According to ωB97M-V//ωB97X-D3(BJ), gaseous NbF5(NCMe) (name: (acetonitrile)pentafluoroniobium) has an energy change of the cation on relaxation from the neutral geometry (with rearrangement) of -1.81 eV and an anion relaxation energy, E(relaxed) − E(at neutral geometry), for an anion in loosely bound fragments of -1.12 eV.
According to ωB97M-V//ωB97X-D3(BJ), gaseous RuH(iPr-amd)(CO)2 (name: dicarbonyl(N,N'-diisopropylacetamidinato)hydridoruthenium) has an energy of the optimised cation relative to the vertically ionised molecule of -0.25 eV and an energy change of the anion on relaxation from the neutral geometry of -0.16 eV.
According to ωB97M-V//ωB97X-D3(BJ), gaseous NbCl4(OtBu) (name: (tert-butoxo)tetrachloroniobium) (remark: the ion is at best metastable) has an energy of the optimised cation relative to the vertically ionised molecule of -1.03 eV.